- CuPdLaCa (Pm, monoclinic): AM05 DOS near EF (about ±0.4 eV) 0.689 states/eV per atom
- La5PSb4 (I4/mmm, tetragonal): r2SCAN meta-GGA DOS near EF (about ±0.4 eV) 0.123 states/eV per atom
- Sc2ZrGa9 (P4/mmm), neutral B interstitial, 48-atom cell: DFT (PBEsol) DOS near EF (about ±0.4 eV) 0.357 states/eV per atom
- Zn7AuPt2 (P3m1, trigonal): HISS DOS near EF (about ±0.4 eV) 0.240 states/eV per atom